DFT results

When Ir_Si in 3C-SiC (3C polytype, charge 0, spin 1/2, about Cs symmetry, nucleus: C with 4 Si at 1.88 to 1.89 Å, 4.77 Å from the atom with the most spin, mean of 2 alike, the highest in isotropic coupling's size of 4 such) is calculated with DD-PBE0 on HSE06 geometries (remark: probably depends on the cell's size), the ¹³C Fermi contact term a is 15.4 MHz, the axial component b of the carbon-13 hyperfine tensor (A∥ = a + 2b) is 0.77 MHz and the atomic spin population (Voronoi partitioning) is 0.009 electrons.
When the S_C-S_C complex in C in Fd-3m (charge +1, spin 1/2, about C2h symmetry, nucleus: C with 4 C at 1.54 to 1.58 Å, 2.62 Å from the atom with the most spin, mean of 4 alike) is calculated with PBEsol on HSE06 geometries, the ¹³C Fermi contact term a is 11.3 MHz, the axial component b of the carbon-13 hyperfine tensor (A∥ = a + 2b) is 0.51 MHz and the atomic spin population (Voronoi partitioning) is 0.004 electrons.
We ran DD-PBE0 on HSE06 geometries on C on O's site next to Ga on Al's site in alpha-Al2O3 in R-3c (charge +3, spin 1/2, about C1 symmetry, nucleus: C with 2 O at 1.40 to 1.42 Å, 1 Ga at 2.12 Å and 1 Al at 2.16 Å, part of the defect and with the most spin) and found that its ¹³C Fermi contact term a is 102 MHz, its axial component b of the carbon-13 hyperfine tensor (A∥ = a + 2b) is 70.3 MHz and its atomic spin population (Voronoi partitioning) is 0.599 electrons.